1. orthorhombic Pt3Ir3Zr2 in Pmmm, orthorhombic: r2SCAN meta-GGA states at the Fermi level per eV per atom of its element (Zr 4d) 0.14, states at the Fermi level per eV per atom of its element (Ir 5d) 0.73, states at the Fermi level per eV per atom of its element (Pt 5d) 0.45
2. tetragonal InAu5Cu4 in P4/mmm, tetragonal: r2SCAN meta-GGA electrons per atom (filled shells, Cu 3d) 9.8, band centre from the Fermi level (filled shells, Cu 3d) -2.52 eV, electrons per atom (filled shells, Au 5d) 9.7, band centre from the Fermi level (filled shells, Au 5d) -4.88 eV, electrons per atom (filled shells, In 5s) 1.2, band centre from the Fermi level (filled shells, In 5s) -6.26 eV
3. monoclinic KNBr in C2/m, monoclinic: r²SCAN + spin-orbit coupling valence spin splitting 0.00 meV, valence spin splitting coefficient α 0.00 eV Å, conduction spin splitting 0.00 meV, conduction spin splitting coefficient α 0.00 eV Å
4. orthorhombic NpCdBa2S5 in Cmc21, orthorhombic: r²SCAN+rVV10 shifted to the HSE06 gap refractive index at long wavelengths 2.32, electronic permittivity 5.39, refractive index at 589 nm 2.45, birefringence at long wavelengths 0.092, birefringence at 589 nm 0.127, onset of direct absorption at 1 per μm 2.61 eV
5. NdNi2As2 in I4/mmm: r2SCAN meta-GGA electrons per atom (filled shells, As 4p) 3.7, band centre from the Fermi level (filled shells, As 4p) -4.65 eV
6. La2WO6 in P21/c: r2SCAN meta-GGA gap slope with pressure -51.6 meV/GPa, calculated gap slope with log volume 2.92 eV, calculated least direct gap slope with log volume 1.48 eV, hydrostatic bulk modulus 56.6 GPa
7. tetragonal PbCsI2F in P4/mmm, tetragonal: r²SCAN+rVV10 hole mass (in the ab plane) 0.16 m_e, hole mass (along c) 0.48 m_e
8. triclinic C10H13ClN6O3 in P-1, triclinic: r²SCAN+rVV10 shifted to the HSE06 gap refractive index at 589 nm (nearly perpendicular to the bc plane) 1.63, refractive index at 589 nm (at 48° from c) 1.74, refractive index at 589 nm (at 30° from b) 1.89